clean TiN(100), reaction hexyne → C6H9* + H* (by C-H scission, on the surface's metal atoms; hexyne = 3-hexyne), surface cell area 1.16 nm² / r2SCAN+rVV10 / Bader charge of the reacting Ti atom at the transition state: 1.87 e / Bader charge of the reacting C atom at the transition state: 0.09 e / Bader charge of the reacting H atom at the transition state: -0.33 e